{"compound": "In5Al", "space_group": "Cmmm", "system": "neutral V_Al center, 36-atom cell", "method": "r2SCAN+SOC", "density of states within about 0.4 eV of the Fermi level [states/eV per atom]": 0.438}
{"compound": "paramelaconite (Cu4O3)", "system": "Cr_Cu center (2-fold site), 1 in 16", "method": "HSE06 hybrid DFT", "density of states within about 0.4 eV of the Fermi level [states/eV per atom]": 0.015, "net spin moment of the cell [μB]": 13}
{"compound": "ScPt5P", "space_group": "P4/mmm", "method": "HSEsol", "density of states within about 0.4 eV of the Fermi level [states/eV per atom]": 0.148}
{"compound": "Hf5TiC6", "space_group": "P4/mmm", "system": "Zr substituting for Hf (site 3 of 3), 1 in 20", "method": "vdW-DF2", "density of states within about 0.4 eV of the Fermi level [states/eV per atom]": 0.152}